Computed values

DFT (r2SCAN) run on C2 Nb3 [P63/mmc] finished: atomic volume = 13.4 Å³ per atom
PET-OMAD-S (machine-learned potential) run on Pb3 Sn1 Te4 [P4/mmm], +2.4% (001) biaxial strain finished: atomic volume = 34.4 Å³ per atom